DFT results

formula, case, method, remark, solute segregation energy to the lowest-energy site from a substitutional site in bulk Cu (negative if bound) [eV]
Mn at the Σ7 (111) twist grain boundary in fcc Cu, one solute atom per 1.16 nm², RPBE, the same calculation in r2SCAN missed its lab check, -0.02